DFT results

- alpha-manganese telluride, -2% biaxial strain in the (0001) plane: LDA avg. Fermi velocity vF 3.533 10⁵ m/s, maximum spin magnetic moment on a single atom 4.108 μB, ΔE vs. the undeformed cell 4.851 meV per atom, average in-plane stress (tensile positive) -1.869 GPa [experiment: unstrained MnTe (NiAs type, P63/mmc): ordered moment = 5 μB (for Mn)]
- Co2CuRu [Cm, monoclinic], +1.5% biaxial strain in the (100) plane: GGA-PBE avg. Fermi velocity vF 2.374 10⁵ m/s, degree of spin polarisation around EF -35.48 %, maximum spin magnetic moment on a single atom 1.807 μB, ΔE vs. the undeformed cell 6.354 meV per atom
- ordered EuS0.5Te0.5 [P4/mmm, tetragonal], -2% uniaxial strain along [001]: GGA-PBE avg. Fermi velocity vF 1.325 10⁵ m/s, maximum spin magnetic moment on a single atom 6.598 μB, ΔE vs. the undeformed cell 4.861 meV per atom, uniaxial stress σ (positive in tension) -2.416 GPa
- CuNi [C2/m, monoclinic], +2.4% uniaxial strain along [010]: r²SCAN avg. Fermi velocity vF 2.352 10⁵ m/s, ΔE vs. the undeformed cell 3.295 meV per atom, uniaxial stress σ (positive in tension) 3.969 GPa
- cadmium telluride [P6_3/mmc, hexagonal]: GGA-PBE avg. Fermi velocity vF 4.484 10⁵ m/s, total energy per atom referenced to the zinc-blende (B3) structure 203.2 meV per atom
- ordered Sn0.5Ge0.5 [P2/c, monoclinic]: GGA-PBEsol (remark: doubtful) avg. Fermi velocity vF 10.08 10⁵ m/s
- L12 AuCu3 [Pm-3m], +1.6% biaxial strain in the (001) plane, other dimensions held: GGA-PBEsol (remark: doubtful) avg. Fermi velocity vF 8.218 10⁵ m/s
- MnPd [P4/mmm, tetragonal], on the lattice of NiMn: LDA (remark: doubtful) avg. Fermi velocity vF 3.846 10⁵ m/s
- ordered Cd0.5Hg0.5Te [P-6m2, hexagonal], started as Amm2: GGA-PBE avg. Fermi velocity vF 2.858 10⁵ m/s, energy relative to the P-6m2 phase -0.17 meV per atom
- AlCoTi2 [R3m, rhombohedral]: GGA-PBE avg. Fermi velocity vF 1.991 10⁵ m/s, degree of spin polarisation around EF -13.28 %, maximum spin magnetic moment on a single atom 0.354 μB, Drude plasma energy ħω_p averaged over directions 2.893 eV, Drude plasma frequency for light polarized in the basal plane 3.155 eV, free-carrier plasma energy in the c direction 2.280 eV
- In2NSb [P3m1, trigonal]: PBE+D3 (remark: doubtful) avg. Fermi velocity vF 4.524 10⁵ m/s
- Sb [Pm-3m]: r²SCAN avg. Fermi velocity vF 16.52 10⁵ m/s
- zirconium nitride [P-6m2, hexagonal]: GGA-PBEsol (remark: doubtful) avg. Fermi velocity vF 3.196 10⁵ m/s
- PbSb2Si [P3m1, trigonal]: r²SCAN (remark: doubtful) avg. Fermi velocity vF 8.159 10⁵ m/s
- Al2Ni [P-3m1, trigonal]: r2SCAN+rVV10 (remark: doubtful) avg. Fermi velocity vF 6.103 10⁵ m/s
- ordered Ga0.75Al0.25 [P4/mmm, tetragonal]: GGA-PBEsol (remark: doubtful) avg. Fermi velocity vF 12.20 10⁵ m/s
- TiCoIrAl [Pmmm], +2% biaxial strain in the (010) plane: r²SCAN avg. Fermi velocity vF 4.743 10⁵ m/s
- manganese sulfide [P6_3/mmc, hexagonal], at 10 GPa: LDA avg. Fermi velocity vF 2.812 10⁵ m/s, maximum spin magnetic moment on a single atom 3.128 μB [experiment: MnS (α, Fm-3m) at ambient pressure: ordered moment = 5 μB (for Mn, low temperature, neutron diffraction)]
- BNNiP [P-6m2, hexagonal]: LDA (remark: doubtful) avg. Fermi velocity vF 2.885 10⁵ m/s
- Cu3Sn [P-6m2, hexagonal], on the lattice of Au3Sn: GGA-PBE (remark: doubtful) avg. Fermi velocity vF 9.610 10⁵ m/s
- Ge2PbSn [Pmm2, orthorhombic]: GGA-PBEsol avg. Fermi velocity vF 9.288 10⁵ m/s
- ThCo2 [P6/mmm]: r2SCAN+rVV10 avg. Fermi velocity vF 1.490 10⁵ m/s
- Mg3Hg [Pm-3m]: r²SCAN (remark: doubtful) avg. Fermi velocity vF 10.65 10⁵ m/s
- L12 GeNi3: RPBE avg. Fermi velocity vF 1.562 10⁵ m/s
- AsIn2N [P-4m2, tetragonal], -1% biaxial strain in the (001) plane: PBE+D3(BJ) avg. Fermi velocity vF 2.945 10⁵ m/s
- LuIn3 [Pm-3m]: vdW-DF-cx (remark: doubtful) avg. Fermi velocity vF 7.411 10⁵ m/s
- copper(II) bromide [P4/mmm, tetragonal]: LDA avg. Fermi velocity vF 4.628 10⁵ m/s
- WMoN2 [Pmm2], -2% uniaxial strain along [100]: revTPSS avg. Fermi velocity vF 5.428 10⁵ m/s
- AgAl [P-6m2, hexagonal], +2.4% uniaxial strain along [0001]: SCAN avg. Fermi velocity vF 10.04 10⁵ m/s
- W [P63/mmc]: GGA-PBE (remark: doubtful) avg. Fermi velocity vF 5.312 10⁵ m/s
- BiLiPtRh [F-43m, cubic]: GGA-PBEsol avg. Fermi velocity vF 2.817 10⁵ m/s
- CuIr [P-6m2, hexagonal]: GGA-PBE avg. Fermi velocity vF 2.920 10⁵ m/s, Drude plasma energy ħω_p averaged over directions 6.090 eV, Drude plasma frequency for light polarized in the basal plane 6.868 eV, directionally averaged resistivity–mean free path product 6.599 10⁻¹⁶ Ω m², bulk resistivity × MFP, basal plane 5.876 10⁻¹⁶ Ω m², c-axis resistivity–mean free path product 8.753 10⁻¹⁶ Ω m²